First-principles data

When gaseous OsO3 (name: osmium trioxide) is calculated with ωB97M-V//ωB97X-D3(BJ), the Os 5d contribution to the orbital occupied by the extra electron at the optimized anion geometry is 52 %, the O 2p contribution to the orbital occupied by the extra electron at the optimized anion geometry is 47 % and the RMS radius of the excess-electron orbital in the relaxed anion is 1.4 Å.